Calculated properties

Within r²SCAN, an O atom (bonded to 1 In, 1 Ga and 1 Zn; to 1 In, 2 Ga and 1 Zn without the defect; 2.78 Å from the defect) at an O vacancy holding one H (charge -1; as H on metal; the missing O was bonded to 3 In and 1 Ga; nearest metals In at 2.1 Å, In at 2.3 Å, Ga at 2.4 Å, In at 2.6 Å and Ga at 3.7 Å) in InGaZnO4 with an amorphous structure (remark: not checked against measurements; a learned potential made the glass; metals trap two of the electrons, and in HSE06 such forms are almost never as stable as charge +1; without the cell's charged background, about 0.2 eV higher per unit of positive charge; with the core hole its sign may differ) is found to have an initial-state chemical shift of the O 1s binding energy from its mean in the defect-free film of -0.04 eV and a defect-induced initial-state shift in the O 1s binding energy of the same atom of -0.57 eV. The reaction O-H* + Si(nPr)Cl3 → O-Si(nPr)Cl2* + HCl (Si(nPr)Cl3 = trichloro(propyl)silane) on methylated amorphous SiO2 (a model of SiOCH), with 2.8 Si-CH3 and 1.4 OH per nm² (1.45 nm² cell) was studied in HSE06-D3(BJ)//r2SCAN+rVV10 (remark: r2SCAN+rVV10 missed its lab check on barriers; one patch of a glass that a learned potential made; the slab may have a lower form), where its energy barrier with respect to the adsorbed state equals 1.13 eV and its ETS relative to the separated reactants equals 0.33 eV.